DFT results

rhombohedral SrMgS2O8 [R-3, rhombohedral], under biaxial strain of -1.5% in the (0001) plane by MACE-MPA-0 (machine-learned potential) -> lowest zone-center optical phonon frequency (negative if imaginary) 62.61 cm⁻¹